HSE06 hybrid DFT run on PbMnF8 (space group No. 12) finished: computed band gap = 4.12 eV
r2SCAN meta-GGA run on Pr2Ti3O8Cl2 (space group No. 60) (remark: 4f levels left out) finished: computed band gap = 3.53 eV
r²SCANh run on Ca8HgGe15O40 (space group P1) finished: computed band gap = 1.10 eV
r2SCAN meta-GGA run on Nb7SeS (space group No. 12) finished: computed band gap = 0.00 eV
HSEsol run on K24Bi7BrCl48 (space group P-1) finished: computed band gap = 2.66 eV
DD-r²SCANH with spin-orbit coupling run on zinc metaphosphate (ZnP2O6) (space group No. 15) finished: computed band gap = 9.32 eV
r²SCAN+rVV10 run on HfMoCo2Si2 (space group Pmc21) finished: computed band gap = 0.00 eV
HSE06 hybrid DFT run on GdCd11AsO8S3 (space group No. 1) finished: computed band gap = 0.38 eV
r2SCAN meta-GGA run on Bi6Sc5IrTe6O36 (space group No. 150) finished: computed band gap = 1.84 eV
r2SCAN meta-GGA run on LiNbW3S8 (space group No. 194) finished: computed band gap = 1.25 eV
HSEsol run on Ca7Ag16PtTe16 (space group No. 12) finished: computed band gap = 0.97 eV
r2SCAN meta-GGA run on Na2PtAu3 (space group No. 166) finished: computed band gap = 0.00 eV